Computed values

Formula  Space group  Theory  Volume [Å³/atom]
cubic Al₂PdFe  Fm3̄m  r2SCAN  13
Co3Ga2  I4/mmm  r2SCAN+rVV10  12
hexagonal Fe₁₇Hf₂  P6₃/mmc  r2SCAN  13
trigonal Pt₂TeSe₄  P3m1  r2SCAN+rVV10  22